{"compound": "HfZrO4", "space_group": "P21/m", "system": "-0.8% biaxial strain in the (001) plane", "method": "GGA-PBEsol", "maximum distance from Zr to its first-shell neighbors [Å]": 2.087, "strain component in the direction normal to (001) [%]": 0.638}